[hybrid DFT (HSE06)] Na2AlGaS4 (space group I-4): calculated band-gap energy = 4.32 eV
[hybrid DFT (HSE06)] V2Nb3N5 (space group P-6m2), at the lattice parameters of Ta2Nb3N5: calculated band-gap energy = 0.00 eV
[HSEsol] Hf2Mn3Ir (space group R-3m), -3% equibiaxial strain in (11-20) (remark: not the ground state): calculated band-gap energy = 0.00 eV
[rVV10] α-As2Te3 (space group C2/m), -1% biaxial strain in the (001) plane: calculated band-gap energy = 0.27 eV; vs observed: unstrained As2Te3 (monoclinic, C2/m): band gap = 1.0 eV (0 K)